r2SCAN predicts that the coincidence interface of Mo(110) with Ti-terminated TiN(111) (lattices matched 14:13 by surface cells, in-plane rotation 0.8°, TiN lattice strained to fit by 0.2% and -2.7%) (remark: not checked against measurements; an idealized interface) has a W$_{sep}$ for cleavage within the Mo, interfacial Mo layer left on the interface of 6.05 J m-2.